First-principles data

ZrMoN2 [R-3m] was studied in MACE-MPA-0 (machine-learned potential), where its elastic tensor component C44 equals 125.5 GPa, its Poisson's ratio from the Hill-averaged bulk and shear moduli equals 0.360, its longitudinal wave velocity of the polycrystalline aggregate equals 6.339 km s⁻¹, its transverse sound velocity v_t of the polycrystalline aggregate equals 2.966 km s⁻¹ and its Debye temperature Θ_D from the average sound velocity equals 442.9 K. monoclinic Li3Fe2F7 [No. 15] was studied in PBE+U, where its magnetization M equals 0.00 μB/atom.